TaWMo₂S₈ in Pm, monoclinic, neutral W antisite on the Mo site (site 2 of 2), 24-atom supercell, referenced to the pure elements; r²SCAN+D3(BJ)-ATM; formation enthalpy: 0.19 eV
Ba₃TaSn₂O₉ in P4/mmm, tetragonal, neutral Ta interstitial, 30-atom supercell, referenced to the pure elements; r2SCAN meta-GGA; formation enthalpy: 4.99 eV
PbCd5S6 in Pm, neutral Cd vacancy (site 3 of 5), 24-atom cell, from the pure elements; DFT-LDA (remark: doubtful: it includes the strain energy of another functional's geometry); formation enthalpy: 3.11 eV
ZrMnZn₄ in F-43m, cubic, neutral O interstitial, 24-atom supercell, referenced to the pure elements; vdW-DF-cx (remark: doubtful: it includes the strain energy of another functional's geometry); formation enthalpy: -2.88 eV
Au₃In₄Sb₂ in P3m1, trigonal, neutral vacant Sb site (10-fold site), 36-atom supercell, referenced to the pure elements; DFT (PBEsol) (remark: doubtful); formation enthalpy: 0.38 eV
Ga₄NPAs₂ in Amm2, orthorhombic, neutral vacant As site, 32-atom supercell, referenced to the pure elements; r²SCAN+D4; formation enthalpy: 2.24 eV
HfTa₃C₂ in P6₃/mmc, hexagonal, neutral vacant Ta site (6-fold site), 48-atom supercell, referenced to the pure elements; DFT (PBEsol); formation enthalpy: 5.28 eV
LiZn₂GaSe₄ in I-42m, tetragonal, neutral Ga antisite on the Zn site, 40-atom supercell, referenced to the pure elements; r2SCAN meta-GGA; formation enthalpy: 1.59 eV
Ag₂Cr₃TaS₈ in R-3m, rhombohedral, neutral vacant S site (next to 1 Ag and 3 Cr), 28-atom supercell, referenced to the pure elements; r2SCAN meta-GGA; formation enthalpy: 2.63 eV
HfAu₅ in C2/m, monoclinic, neutral vacant Au site (site 3 of 3), Au-rich limit, 36-atom supercell; r2SCAN meta-GGA; formation enthalpy: 0.94 eV
Fe4GaGe3 in R3, neutral Fe vacancy (next to 6 Fe, 2 Ga and 5 Ge), 32-atom cell, from the pure elements; r2SCAN meta-GGA (remark: doubtful); formation enthalpy: 0.47 eV
Zn₈S₅Te₃ in Cm, monoclinic, neutral vacant S site (site 4 of 5), 32-atom supercell, referenced to the pure elements; MS-B86bl (remark: doubtful: it includes the strain energy of another functional's geometry); formation enthalpy: 3.27 eV
MgLa₂Ni₄Ge₃ in P-4m2, tetragonal, neutral Ni antisite on the La site, 30-atom supercell, referenced to the pure elements; DFT-LDA (remark: doubtful: it includes the strain energy of another functional's geometry); formation enthalpy: 4.29 eV
Nb₃Ni₅Sb₅ in C2, monoclinic, neutral Nb interstitial, 26-atom supercell, referenced to the pure elements; N12 (remark: doubtful: it includes the strain energy of another functional's geometry); formation enthalpy: 0.23 eV
TaNbP₂ in Pc, monoclinic, neutral vacant P site (next to 1 Nb and 5 Ta), 32-atom supercell, referenced to the pure elements; DFT (PBEsol); formation enthalpy: 4.63 eV
WMoRu₄Ir₂ in Amm2, orthorhombic, neutral Mo antisite on the Ir site, 32-atom supercell, referenced to the pure elements; r²SCAN+SOC (remark: doubtful: it includes the strain energy of another functional's geometry); formation enthalpy: 1.27 eV